Within HSE, Ga6N5As in P31m is found to have a volume of 12.8 Å³ per atom.